Calculated properties

When Si hopping along Si⁰-Si³⁺-O at a Si(111)/SiO2 interface, model B (entry 28: Si-Si 2.36 Å, Si-O-Si 135°) at -2.0% strain is calculated with r²SCAN (CP2K, relaxed), the formation energy with the atom's chemical potential taken in crystalline Si is 2.92 eV.

When oxygen diffusion via the Si⁰-Si²⁺-O pathway in Si(001)/SiO2 interface model A (entry 12, d(Si-Si) = 2.33 Å, ∠Si-O-Si = 138°) is calculated with r²SCAN (VASP, relaxed, arrangements: 3), the formation energy with the atom's chemical potential taken in crystalline Si is -0.49 eV.

We ran HSE06 hybrid DFT on Ge migration along the O-Si⁴⁺-O path at the Si(110)/SiO2 interface (model D, around site 8, Si-O-Si angles 127° and 136°) and found that its formation energy with the atom's chemical potential taken in crystalline Si is 3.17 eV, its energy difference for the hop (final minus initial) is 1.10 eV and its Em is 1.99 eV.